Simulation summary

[r2SCAN + SOC] Sn3SeS3 in P21/m, electrons (remark: The undoped crystal's own electrons and holes change the coefficient by 10 μV/K or more up to 10¹⁹ per cm³ at 300 K, up to 10²⁰ at 600 K and up to 10²⁰ at 900 K, and the second set's often at heavier doping and lower temperature too. Those values, of which some even have their sign reversed, hang on the overlap, and on giving electrons and holes the same relaxation time. r2SCAN can close a real gap. HSE06 gives these bands a gap of 0.20 eV): maximum power factor divided by relaxation time at room temperature with a Seebeck coefficient magnitude of at least 100 μV/K = 16 ×10¹⁰ W/(m K² s)